Simulation summary

| formula | space group | system | method | result | experimental value |
|---|---|---|---|---|---|
| Ga2Ti | P6/mmm, no. 191 | - | SCAN | average DOS within approximately ±0.2 eV of the Fermi level 0.711 states/eV per atom; average Fermi velocity 3.089 10⁵ m/s; spin polarization near E_F 48.25 %; maximum local spin moment 0.393 μ_B | - |
| RuO2 | P42/mnm | - | GGA-PBE | average DOS within approximately ±0.2 eV of the Fermi level 0.574 states/eV per atom | - |
| α′-CoFe | - | -2% equibiaxial strain in (001) | GGA-PBEsol | average DOS within approximately ±0.2 eV of the Fermi level 0.783 states/eV per atom; average Fermi velocity 3.591 10⁵ m/s; spin polarization near E_F -61.29 %; maximum local spin moment 2.670 μ_B; strain energy E_s 7.348 meV/atom; average in-plane stress (tensile positive) -4.956 GPa | unstrained CoFe (Pm-3m): ordered moment 2.9 μB (for Fe) |
| Ag3Cu3Sn2 | Pmm2 | -0.5% biaxial strain in the (001) plane | revTPSS | average DOS within approximately ±0.2 eV of the Fermi level 0.265 states/eV per atom | - |